We ran r²SCAN+rVV10 on a shorted capacitor of tetragonal (P4mm) PbTiO3 (001) between SrO-ended SrRuO3(001) electrodes (17 cation planes thick, ending in TiO2, cubic perovskite SrRuO3 strained to fit the film, abrupt single-domain model, with Zr in place of all the outermost cations at its top interface, polarized toward the top interface, at the interface that the polarization points toward) (remark: not checked against measurements) and found that its areal density of contacts between zirconium in the film and oxygen in the electrode is 6.6 per nm², its length of the shortest contact between zirconium in the film and oxygen in the electrode is 2.01 Å, its mean separation of film Zr and electrode O atoms in contact across the interface is 2.01 Å, its areal density of contacts between zirconium in the film and strontium in the electrode is 26.6 per nm², its length of the shortest contact between zirconium in the film and strontium in the electrode is 3.67 Å and its mean separation of film Zr and electrode Sr atoms in contact across the interface is 3.67 Å.

We ran scalar-relativistic r²SCAN on a single gas-phase pair of neutral Mg and Sn atoms (lowest electronic state found, spin-unrestricted) and found that its net number of unpaired electrons at 0.2 Å is 2, its net number of unpaired electrons at 0.25 Å is 2, its net number of unpaired electrons at 0.3 Å is 2, its net number of unpaired electrons at 0.35 Å is 0.00, its net number of unpaired electrons at 0.4 Å is 0.00 and its net number of unpaired electrons at 0.45 Å is 0.00.

We ran r²SCAN+rVV10 on MoO2Cl2 adsorbed on a full inhibitor layer of trichloro(propyl)silane (bound by Si(nPr)Cl3 + H* → SiC3H7Cl2* + HCl; 2.6 per nm²), less one molecule per cell, on amorphous Si3N4 with 4.3 NH2 and 4.3 NH per nm² (1.16 nm² cell) (remark: not checked against measurements; one patch of a glass that a learned potential made; the slab has a lower form) and found that its adsorption energy for molecular (undissociated) adsorption, negative if favourable is -0.62 eV.

We ran ωB97M-V//ωB97X-D3(BJ) on the gas-phase dissociation AlHFCl⁻ → AlHF + Cl⁻ (remark: not checked against measurements) and found that its reaction energy for dissociation at 0 K is 2.19 eV.

When the reaction N (adatom) + Sb (top layer) → N (top layer) + Sb (adatom) (an adatom's exchange into the top layer) on otherwise bare Si(001)-2×1 surface with a full top layer of Sb atoms (2.36 nm² cell) is calculated with transition-state theory on HSE06-D3(BJ)//r²SCAN+rVV10 (remark: not checked against measurements), the log10(k/s⁻¹) from an intermediate at 400 °C is 7.6, the log10(k/s⁻¹) from an intermediate at 600 °C is 8.7, the log10(k/s⁻¹) from an intermediate at 800 °C is 9.5 and the log10(k/s⁻¹) from an intermediate at 1000 °C is 10.0.

We ran RPBE//rev-vdW-DF2 on Al(CH3)Cl2 adsorbed on the Cu(111) surface (remark: the same calculation in rev-vdW-DF2 missed its lab check) and found that its adsorption energy (negative values indicate binding) is -0.15 eV and its formation energy taking Al(s), CH4(g), HCl(g) and H2(g) as the reference states is -1.57 eV.

We ran LC-ωPBE-D3(BJ)/SMD//B3LYP-D4 on the aqueous cleavage of the Zn-O bond of Zn(OH)(H2O)2-OZn(OH)(H2O)2 (a cluster model of an oxide of In, Ga, Zn or Sn, such as IGZO or ITO) by HF2⁻ with NH4⁺ (3 further explicit waters, etchant at 1 mol/L, its parts already together, a path on which the metal first binds the new group) (remark: this method missed its lab check; the metal has fewer neighbors than in many solids, so may react far more easily than its film; the metal may hold too few waters; ωB97M-V's barriers on metals are below measured ones; forms with a further bridge, which can be much lower, were left out) and found that its Gibbs free energy barrier at 25 °C (largest rise from the reactants or any preceding minimum, including off-path minima) is 36.9 kJ/mol and its per-bond log10 TST rate (rate in s⁻¹) for 1 M preassociated etchant at T = 25 °C is 6.3.

We ran ωB97M-V//r²SCAN+rVV10 on the etch reaction ZnF2(s) + 2 HI(g) → ZnI2(g) + 2 HF(g) of ZnF2 in its bulk form (space group P42/mnm) (remark: only r2SCAN+rVV10 has a lab check's verdict) and found that its energy of the overall reaction per atom removed is 0.85 eV.

We ran r2SCAN on a Zn atom (bonded to 5 O; 3.82 Å from the defect) at an O vacancy (charge +2; the missing O was bonded to 1 Ga and 3 Zn; nearest metals Ga at 2.3 Å, Zn at 2.6 Å, Zn at 3.1 Å, Zn at 3.5 Å and Ga at 3.6 Å) in low-density a-InGaZnO4 (ρ = 5.53 g/cm³) (remark: not checked against measurements; a learned potential made the glass; without the cell's charged background, about 0.2 eV higher per unit of positive charge; with the core hole its sign may differ) and found that its initial-state Zn 1s core-level shift (CLS) from the mean Zn binding energy in the defect-free film is -0.33 eV and its Zn 1s binding energy shift in the initial-state approximation, relative to the same atom without the defect is -0.04 eV.

When layered hexagonal (held flat) GaN with In on 33.3% of the cation sites (clamped to the wurtzite phase's (0001) plane at -1% biaxial strain, one quasi-random Ga32In16N48 cell) is calculated with HSE06 on r²SCAN+rVV10 geometries (remark: not checked against measurements), the valence band offset (this phase's VBM minus the wurtzite film's, aligned on the anions) is -0.26 eV and the conduction-band edge referenced to that of the wurtzite film, with anion-site alignment is 0.08 eV.

When an O atom (bonded to 1 In and 2 Ga; 3.38 Å from the defect) at interstitial H (charge +1; as a hydroxyl; nearest metals In at 2.6 Å, In at 2.7 Å, In at 2.8 Å, Ga at 2.9 Å and In at 3.5 Å) in amorphous indium-gallium oxide (3:1 In:Ga) is calculated with r2SCAN (remark: such values missed their lab check; a learned potential made the glass), the C_Q (e²qQ/h) of ¹⁷O is 5.16 MHz and the quadrupolar asymmetry parameter η_Q is 0.73.

We ran RPBE//r²SCAN+rVV10 on the reaction Sn* + F* + HCOOH(g) → Sn(HCOO)* + HF(g) at a top Sn atom (originally bonded to 5 O and 1 F) on fluorinated rutile SnO2(110), with 9.3 F per nm² (1.29 nm² cell) (remark: not checked against measurements; a state may be metastable; sensitive to the slab's thickness) and found that its reaction energy ΔE for taking up the ligand is 0.57 eV.

We ran HSE06 on a pair made of substitutional B on the Si site and substitutional Mg on the Si site (B_Si–Mg_Si) in low quartz (silica) (charge 0, spin 1/2, about C1 symmetry, nucleus: Si with 4 O at 1.59 to 1.72 Å, 2.43 Å from the atom with the most spin) and found that its N↑ − N↓ in the atom's Voronoi cell is 0.002 electrons, its PAW-sphere s spin population of the atom is -0.001 electrons, its l = 1 component of the spin population in the atom's PAW sphere is -0.002 electrons and its d-orbital spin population in the atom's PAW sphere is 0.002 electrons.

We ran r²SCAN+rVV10 on the reaction Al* + F* + HNMe2(g) → Al(NMe2)* + HF(g) at a top Al atom (originally bonded to 5 F) on α-phase AlF3(11-20) (1.39 nm² cell) (remark: not checked against measurements) and found that its reaction energy ΔE for taking up the ligand is 0.68 eV.

When ZrO2 (polar orthorhombic Pca2₁) doped with Zn on 3.12% of the cation sublattice and charge-balanced by vacancies on 1.56% of O sites ((111) film at -2% biaxial strain, one quasi-random Zr31ZnO63 cell) is calculated with PBEsol (remark: not checked against measurements), the cell parameter a is 5.210 Å, the b-axis lattice parameter is 5.019 Å and the c is 5.050 Å.

We ran LAK with a full core hole on r²SCAN geometries on an O atom (neighbours Zn at 1.89 Å (which has 4 O), Zn at 2.02 Å (4 O), In at 2.04 Å (5 O), Zn at 2.14 Å (4 O)) in amorphous In-Ga-Zn oxide (In:Ga:Zn = 4:2:3) (defect-free, quenched sample 4, 1 eV broadening, energy scale calibrated to ZnO's measured peak) (remark: such values missed their lab check; a learned potential made the glass) and found that its O K-edge absorption onset at a cross section of 0.25 Mb is 531.66 eV, its center of mass of the O K-edge XAS spectrum between 528 and 548 eV is 538.71 eV, its O K-edge XANES peak energy (peak 1 of 3) is 533.7 eV, its O K-edge photoabsorption peak location (no. 2 of 3) is 535.2 eV and its O K-edge absorption peak energy (3rd of 3 peaks) is 543.8 eV.